DFT results

SnSi2Ge3 [Cm] by PET-OMat-S (machine-learned potential) => frequency of the lowest Γ-point optical mode (negative values denote imaginary frequencies) 67.52 cm-1
WGeSi [#65] by PET-OMAD-S (machine-learned potential) => frequency of the lowest Γ-point optical mode (negative values denote imaginary frequencies) 136.3 cm-1
AgCuIn4 [I422] by DFT-PBEsol => frequency of the lowest Γ-point optical mode (negative values denote imaginary frequencies) 63.00 cm-1
CoMnAs2 [Pmn21] by SevenNet-0 (machine-learned potential) => frequency of the lowest Γ-point optical mode (negative values denote imaginary frequencies) 101.4 cm-1